Crystal  Space group  Case  Method  Remark  Surface energy σ [J m-2]
Au2GeBi2(010) surface  P-1, no. 2  12.0 Å slab  LDA  doubtful: it includes the strain energy of another functional's geometry  0.8